{"compound": "Ru(0001)-(2×2) with 0.25 ML of O in hcp sites", "system": "surface Ru atom (bonded to H and 9 Ru, and to Si of the adsorbate; 1.2 Å below the adsorbate-free surface's top heavy atom) beside reacted SiH4 (split into SiH2 (on Ru) and 2 × H (on Ru)), coverage 0.99 per nm²", "method": "r2SCAN on r2SCAN+rVV10 geometries", "remark": "other products may be lower", "net Bader charge of the ruthenium atom in the ground state [e]": -0.10, "Q_Bader of Ru (final state, incl. core-hole charge) [e]": -0.39}